{"compound": "Mo3MnGa2C2", "space_group": "P3m1", "system": "(11-20) surface, 6.0 Å film", "method": "GGA-PBEsol", "work function [eV]": 4.1}
{"compound": "tetragonal Ni₂AgSi", "space_group": "P4/mmm, no. 123", "system": "(110) surface plane, 3.9 Å film", "method": "DFT-LDA", "work function [eV]": 4.9}
{"compound": "MnFe3Ni2", "space_group": "P4mm", "system": "(110) surface, 6.0 Å film", "method": "HSE12s", "work function [eV]": 4.4}
{"compound": "rhombohedral SrNiCu₂Ga₄", "space_group": "R-3m, no. 166", "system": "(10-10) surface plane, 3.6 Å film", "method": "GGA-PBEsol", "work function [eV]": 4.0}
{"compound": "triclinic Pt₂Cu₁₃", "space_group": "P-1, no. 2", "system": "(100) surface plane, 10.6 Å film", "method": "SG4", "work function [eV]": 4.5}
{"compound": "orthorhombic thulium manganite (TmMnO₃)", "space_group": "Pnma, no. 62", "system": "(001) surface plane, 5.2 Å film", "method": "GGA-PBEsol", "work function [eV]": 5.0}
{"compound": "germanium diarsenide (GeAs₂)", "system": "neutral antisite Ge on the As sublattice (Ge_As) (site 4 of 4) in a sheet, 48-atom cell", "method": "WC", "work function [eV]": 4.9}
{"compound": "monoclinic Y₄Co₄Ga", "space_group": "C2/m, no. 12", "system": "(010) surface plane, 4.0 Å film", "method": "HISS", "work function [eV]": 3.1}
{"compound": "HfAuAl", "space_group": "P-62m", "system": "(10-10) surface, 17.5 Å film", "method": "HSE06 hybrid DFT", "work function [eV]": 4.0}
{"compound": "MgPtNiAl", "space_group": "F-43m", "system": "(110) surface, 8.5 Å film", "method": "r2SCAN meta-GGA", "work function [eV]": 4.4}
{"compound": "rhombohedral Sn₄SbP₂", "space_group": "R-3m, no. 166", "system": "(11-20) surface plane, 10.2 Å film", "method": "DFT-LDA", "work function [eV]": 4.4}
{"compound": "hexagonal Ti₂ZnN", "space_group": "P6₃/mmc, no. 194", "system": "(10-10) surface plane, 7.8 Å film", "method": "GGA-PBEsol", "work function [eV]": 4.0}
{"compound": "monoclinic Ti₈C₃N₂", "space_group": "C2/m, no. 12", "system": "(110) surface plane, 5.1 Å film", "method": "HSE06 hybrid DFT", "work function [eV]": 3.4}
{"compound": "Mg₃PdZn", "system": "film with its surfaces parallel to the (110) planes, about 9 Å thick (on the ordered crystal's own axes), with Al for the outermost Mg", "method": "GGA-PBEsol", "work function [eV]": 3.9}
{"compound": "monoclinic Pd₆Au₅Ag", "space_group": "P2/m, no. 10", "system": "(001) surface plane, 20.6 Å film", "method": "r2SCAN+SOC", "work function [eV]": 5.3}
{"compound": "PdCuZnAl", "system": "(110) film, about 11 Å thick", "method": "HSE06 hybrid DFT", "work function [eV]": 4.8}